DFT results

Crystal  Space group  Theory  Result  experiment
sodium orthothiosilicate  P42/nmc  PBE  net spin moment 0.00 μB per atom  -
ferroferric oxide  Imma  HSE06  calculated band gap Eg 0.82 eV  -
YHf2SbO8  P1  PBEsol  crystallographic density Dx 8.02 g/cc  -
Cu2AlPSe4  I-4  r2SCAN+rVV10  E_f -0.26 eV/atom  -
Nb2Ni3Si Laves phase  -  r²SCAN  shear modulus μ 118 GPa; Young modulus 302 GPa  -
YbYSc2O6  Pmc21  r²SCAN  crystallographic density Dx 6.14 g/cc; ΔE vs. competing phases 34 meV/atom; atomisation energy per atom 6.86 eV/atom  -
La2Pt3Pb2Bi2  I-4m2  r2SCAN+rVV10  K0 85 GPa  -
TiSnS3  P21/m  r2SCAN+rVV10  E_f -1.07 eV/atom  -
wurtzite InN  P63mc  r²SCAN  crystallographic density Dx 6.86 g/cc  density 6.81 g/cm³ (298 K)
PbPdBr6  P42/m  r2SCAN+rVV10  crystallographic density Dx 5.56 g/cc; ΔE vs. competing phases -17 meV/atom; atomisation energy per atom 2.64 eV/atom  -
ScPd3Zn2  Cmmm  r²SCAN  calculated band gap Eg 0.00 eV  -
FeGaO2F2  I41md  a study of an altermagnet's splitting in HSE06 (with r2SCAN+U's k-mesh correction)  mean AM spin splitting at the HSE06 level 0.117 eV  -